First-principles data

| Formula | Case | Theory | Remark | Result |
|---|---|---|---|---|
| surface reaction CHCHCHCHCH_ads → CHCHCCHCH_ads + H_ads on single-crystal Rh(100) | - | harmonic transition-state theory on RPBE//rev-vdW-DF2 | - | 200 °C forward rate constant, log10(k/s⁻¹) 12.0; 300 °C forward rate constant, log10(k/s⁻¹) 12.2; 400 °C forward rate constant, log10(k/s⁻¹) 12.4; log10 of the reverse reaction rate per site in s⁻¹ at unit coverages and 300 °C 7.7 |
| the reaction Ru(chd)(CO)3* → Ru(CO)3* + chd* on Ru(10-15) | chd: 1,3-cyclohexadiene | harmonic transition-state theory on rev-vdW-DF2 | this method missed its lab check on barriers; the barrier may be far too high, as the path may not begin at the reactant's lowest pose; it probably has a faster way to split; DFT didn't follow the whole path | 200 °C forward rate constant, log10(k/s⁻¹) 0.9; 300 °C forward rate constant, log10(k/s⁻¹) 2.8; 400 °C forward rate constant, log10(k/s⁻¹) 4.2 |
| the reaction (CH3)3CNH2* → (CH3)3CNH* + H* on Mo(110) precovered with 10.7 F per nm² | 1.12 nm² cell | harmonic transition-state theory on rev-vdW-DF2 | this method missed its lab check on clean surfaces' barriers; the layer rearranges into a higher form than its reference, and a lower one may exist; the layer has a lower arrangement that the search missed; may be too fast, as any rise to the separated fragments isn't counted | 200 °C forward rate constant, log10(k/s⁻¹) 2.8; 300 °C forward rate constant, log10(k/s⁻¹) 4.5; 400 °C forward rate constant, log10(k/s⁻¹) 5.7 |
| formation of CH3* and OH* from CH3OH* on iridium (211) precovered with CH2CHCH2 at an areal density of 1.8 × 10¹⁴ cm⁻² | A = 1.09 nm² | harmonic transition-state theory on rev-vdW-DF2 | this method missed its lab check on clean surfaces' barriers | 200 °C forward rate constant, log10(k/s⁻¹) -1.8; 300 °C forward rate constant, log10(k/s⁻¹) 0.8; 400 °C forward rate constant, log10(k/s⁻¹) 2.6; log10 of the reverse reaction rate per site in s⁻¹ at unit coverages and 300 °C -9.3; log10 of the reactive sticking coefficient at 300 °C, neglecting site blocking by the layer -9.5 |